Simulation summary

compound & symmetry & system & theory & remark & result \\
\hline
Mg/Zr co-substituted wurtzite Al₀.₇₅Sc₀.₂₅N with cation-site fractions of 8.33% Mg and 8.33% Zr & - & stress-free, one quasi-random Al28Sc12Zr4Mg4N48 cell, uniform polarization reversal through the layered hexagonal structure & r2SCAN+rVV10 & - & anion switching displacement relative to the cations (mean) 1.010 angstrom; effective anion charge averaged over the switching path -3.03 e \\
(0001)-oriented hexagonal La₂O₃ with a hydroxylated surface (OH coverage: 10.0 nm⁻²) & - & band of the O-H stretch of weakly hydrogen-bonded OH bonded to three La (the higher in wavenumber of 2 such; 2 modes per cell) at the reacting site before the step O-H* + HfCl4 → O-HfCl3* + HCl, 1.2 nm² cell & r2SCAN+rVV10 & such values missed their lab check in r2SCAN+rVV10; one of several forms of this termination & harmonic band position averaged over modes with intensities as weights 3781 cm⁻¹; harmonic freq. (deuterated, H → D) 2752 cm⁻¹ \\
Ru-Ti compound RuTi & No. 221 & Y solute, rich limits set by the pure elements or spontaneous vacancies, ignoring other compounds & RPBE on r2SCAN geometries & the same calculation in r2SCAN missed its lab check; this route is in doubt & equilibrium Ea for Ti-vacancy-assisted diffusion from the ground-state site, Ru-rich 4.16 eV; Q (V_Ti mechanism, equilibrium, Ti-rich, from the most stable site) 5.64 eV \\
the reaction CH3CHNHCH3* → CH3CNHCH3* + H* on Co/Si-terminated CoSi2(110) & - & - & harmonic transition-state theory on RPBE//rev-vdW-DF2 & - & log₁₀ of the forward rate constant kf (s⁻¹) at 200 °C 0.8; log₁₀ of the forward rate constant kf (s⁻¹) at 300 °C 2.9; log₁₀ of the forward rate constant kf (s⁻¹) at 400 °C 4.4; log10 kb (s⁻¹ per site, unit coverages) at 300 °C 7.2 \\
reaction Rh(MeCp)(chd)* → Rh(MeCp)* + chd* on Rh(111) precovered with 1.3 (MeCp) per nm² & - & 1.57 nm² cell, chd: 1,3-cyclohexadiene & rev-vdW-DF2 & the barrier may be too high, as the path starts above the reactants' lowest state; the saddle is mainly another motion than the bond's breaking & Rh-C separation at the saddle point for the dissociating bond 2.11 angstrom; rigid-slab imaginary frequency at the first-order saddle point, given as a positive number 80 cm⁻¹; q_Bader(ads) at the TS -0.14 e; change in forward activation energy on including zero-point energy -0.11 eV \\
amorphous phase of In-Ga-Zn-O with 3:2:1 cation stoichiometry & - & Zn atom (bonded to 4 O at 1.97 to 2.04 Å), defect-free, quenched sample 8 & r²SCAN & such values missed their lab check; a learned potential made the glass & C_Q(⁶⁷Zn) -19.3 MHz; electric field gradient asymmetry parameter 0.51 \\
HF₂⁻-mediated Si–O bond scission in aqueous SiH(CH₃)₂-OSiH₃ (a molecular model of a silylated oxide or low-dielectric-constant film) & - & 3 further explicit waters, etchant at 1 mol/L, associative path & ωB97M-V/SMD//B3LYP-D4 & this method missed its lab check & ΔG of the reactant complex vs. separated reactants (25 °C) 31.6 kJ/mol; relative Gibbs energy of TS1 (Si-F formation, 25 °C, separated reactants taken as zero) 77.6 kJ/mol; ΔG(separated reactants → intermediate adduct) at 25 °C 48.0 kJ/mol; Gibbs free energy ΔG at 25 °C of the second transition state, in which the Si–O bond breaks and H is transferred, referenced to infinitely separated reactants 62.7 kJ/mol; Gibbs free energy of the product complex relative to the separated reactants at 25 °C 28.6 kJ/mol \\
β-phase Ga₂O₃ (010) facet with a hydroxyl layer of 5.8 terminally bound and 5.8 bridge-bonded OH per nm² & - & surface Ga atom (bonded to 4 O, and to F of the adsorbate; 1.9 Å below the adsorbate-free surface's top heavy atom) beside reacted HF (split into F (on Ga) and H2O (with OH from the slab, with no bond to the surface)), coverage 0.73 per nm² & PBEsol ΔSCF on r2SCAN+rVV10 geometries & its lab check passed, but had no case like this; other products may be lower & EB(Ga 2p3/2) − EB(substrate Ga 2p3/2) 0.35 eV \\